Calculations on RhLiKF₆ (P312, no. 149) with r²SCAN yield a local magnetic moment on Rh of 0.60 μ_B and a local magnetic moment on F of 0.04 μ_B.

With r²SCAN, we obtain for Sn₃AgCe₅ (P6₃/mcm, no. 193) a local magnetic moment on Sn of -0.11 μ_B.

Calculations on K2CeYS4 (P2/m) with r²SCAN+rVV10 yield a local magnetic moment on Ce of 0.99 μ_B.

Calculations on LaMnC2 (Cc) with r²SCAN yield a local magnetic moment on La of -0.11 μ_B and a local magnetic moment on Mn of 2.58 μ_B.

With r²SCAN, we obtain for Cr₆W₅Ti (Immm, no. 71) a local magnetic moment on Ti of -0.22 μ_B.

Calculations on AgCu2InF8 (I-4) with r²SCAN+U yield a local magnetic moment on Ag of 0.03 μ_B.

Calculations on Rh₃Mn₂Ge (P3̄m1, no. 164) with r²SCAN yield a local magnetic moment on Mn of 3.87 μ_B and a local magnetic moment on Ge of -0.04 μ_B.

With r²SCAN+U, we obtain for CeRbSi₂O₆ (C2/c, no. 15) a local magnetic moment on Ce of 0.94 μ_B.

Calculations on BaLaB₂O₆ (R3̄, no. 148) with r²SCAN yield a local magnetic moment on O of 0.11 μ_B.

With r²SCAN, we obtain for Co2NiRh5 (I4/mmm) a local magnetic moment on Co of 2.25 μ_B and a local magnetic moment on Ni of 0.95 μ_B.

With r²SCAN+rVV10, we obtain for La₄GeSb₂ (I4̄2d, no. 122) a local magnetic moment on La of 0.13 μ_B.

With r²SCAN, we obtain for CoFe₇ (Im3̄m, no. 229) a local magnetic moment on Co of 1.93 μ_B.